formula & space group & system & method & remark & result \\
\hline
ordered K$_{1.5}$Na$_{0.5}$PO$_3$F & P$\bar{3}$m1, #164 & neutral F self-interstitial, 42 atoms per supercell & r²SCAN & - & largest spin moment on one atom 0.102 μB \\
Ca$_3$MnNiO$_6$ & R$\bar{3}$c, #167 & neutral antisite Mn on the Ni sublattice, 44-site supercell, all Δμ = 0 relative to the elemental phases & r2SCAN-L & not the ground state; doubtful: it includes the strain energy of another functional's geometry & formation energy -1.33 eV \\